Computed values

Calculations on WMo3Te8 [Imm2] with optB88-vdW yield a calculated bandgap of 0.78 eV.

With PBEsol, we obtain for AgCoAl [I4mm] ((001) biaxial strain, ε = +4.5%) a calculated bandgap of 0.00 eV.

Calculations on HfZr3O8 [P-4m2] (+1.6% biaxial strain in the (110) plane) with HSE06@PBE yield a calculated bandgap of 6.13 eV.

With HSE06@PBE, we obtain for TaNbO5 [Pmn2_1] ((001) biaxial strain, ε = +3%) a calculated bandgap of 4.15 eV.

Calculations on SnGeO4 [P321] (at 0.5 GPa) with SCAN yield a calculated bandgap of 2.80 eV.

Calculations on Ta3NbIr4 [I4/mmm] with PBE+SOC yield a calculated bandgap of 0.00 eV.

With GFN1-xTB (tight binding), we obtain for CSi9 [I-4m2] (remark: doubtful: so small a gap may close between the k-points) a calculated bandgap of 0.10 eV.

Calculations on Re2S3Te [P3m1] with LDA yield a calculated bandgap of 0.00 eV.